Task: estimate the AM05 result for Mn6InGaC2 (space group P4/mmm) (+1.5% biaxial strain in the (001) plane).
Answer: density of states within about 0.2 eV of the Fermi level 1.078 states/eV per atom, spin polarisation near the Fermi level -26.80 % and largest spin moment on one atom 2.392 μB

Task: estimate the PBE result for beryllium telluride (space group Fm-3m, No. 225).
Answer: energy of formation 0.20 eV per atom

Task: estimate the revTPSS result for chalcopyrite copper aluminum ditelluride (-2.4% uniaxial deformation along [110]).
Answer: calculated smallest direct gap 1.254 eV
Experiment gives unstrained CuAlTe2 (chalcopyrite, I-42d) a band gap of 2.06 eV (300 K).

Task: estimate the PBE+D3(BJ) result for Hg3Sb (space group Pmmm, No. 47) (at a pressure of 2 GPa).
Answer: density of states within about 0.2 eV of the Fermi level 0.424 states/eV per atom and mean Fermi velocity 9.220 10⁵ m/s

Q: What does PBE+U give for Ca3CrMnO6 (space group R-3c)?
A: The net moment is 0.64 μB per atom.

Task: estimate the LDA result for Li2BiNbO6 (space group R3, No. 146) (remark: doubtful).
Answer: hole mass (harmonic mean over directions) 2.151 m_e

Q: What does PBEsol give for TaNb3CB3 (space group R3m, No. 160)?
A: The density of states within about 0.2 eV of the Fermi level is 0.287 states/eV per atom.

Q: What does PBEsol give for GaAlP2 (space group P3m1, No. 156)?
A: The energy of formation is -0.49 eV per atom.